Computed values

C DB backed by three Si atoms near the interface of SiO₂ with the polar faces of 4H-SiC, interface model 2, 0.8 Å into the 4H-SiC from interface 2, the C face, (000-1), of 4H-SiC against SiO2, total charge 0, reaction: C• + H2 → C-H + H by HISS (remark: one path at one site in one model; the same calculation in HSE06 missed its lab check) → energy of the transition state with respect to the neutral dangling bond plus free H₂ 1.02 eV, final-state energy on the reaction path, measured from the unreacted neutral dangling bond and isolated H₂ 0.69 eV, reaction energy from isolated reactants to isolated products 0.11 eV